| compound | system | functional | remark | vertical photoluminescence energy for electron capture at charge +4 [eV] | vertical electron photoionization energy of the defect in charge state +3 [eV] |
|---|---|---|---|---|---|
| monoclinic HfO2 | Se dopant on an O site, 4-fold Hf-coordinated O site, mean distance 2.20 Å, total magnetic moment 0 μB for q = +4 and 1 μB for q = +3, metastable configuration for q = +3 | HSE06 | it has rearranged away from the named sites; one charge is never the lowest (negative U); such energies were too low in their lab check | 1.10 | 5.25 |